Simulation summary

Task: estimate the vdW-DF-C09 result for Pb3SnTi12 (No. 44) (remark: doubtful: it includes the strain energy of another functional's geometry).
Answer: E_form -0.15 eV/atom

Task: estimate the DFT (PBEsol) result for AgAu3Ti4Zn8 (No. 139).
Answer: E_form -0.20 eV/atom

Task: estimate the r2SCAN+rVV10 result for Cs4H12Ni2PdPt (No. 12) (remark: doubtful: it includes the strain energy of another functional's geometry).
Answer: E_form -0.26 eV/atom

Task: estimate the hybrid DFT (HSE06) result for Cl3Pb (No. 225).
Answer: E_form -0.77 eV/atom

Task: estimate the PET-OMat-S (machine-learned potential) result for FePTa (No. 62).
Answer: E_form -0.83 eV/atom

Task: estimate the MACE-MPA-0 (machine-learned potential) result for Pd2PuSi2 (No. 139) (remark: not the ground state).
Answer: E_form -0.78 eV/atom

Q: What does DFT (PBEsol) give for Ti2Fe (I4/mmm)?
A: The E_form is -0.27 eV/atom.

Q: What does r2SCAN+rVV10 give for Cr2O11Ta2 (No. 166)?
A: The E_form is -2.38 eV/atom.

Q: What does DFT (PBEsol) give for Cd2MgO4Zn (No. 65)?
A: The E_form is -1.48 eV/atom.

Q: What does DFT (r2SCAN) give for CuNi3Ti12 (No. 139)?
A: The E_form is -0.15 eV/atom.

Q: What does PBEsol+D3(BJ) give for Cd3Mg2Te5 (No. 119) (remark: doubtful: it includes the strain energy of another functional's geometry)?
A: The E_form is -0.40 eV/atom.

Q: What does hybrid DFT (HSE06) give for In4IrLa (No. 51) (remark: doubtful: it includes the strain energy of another functional's geometry)?
A: The E_form is -0.56 eV/atom.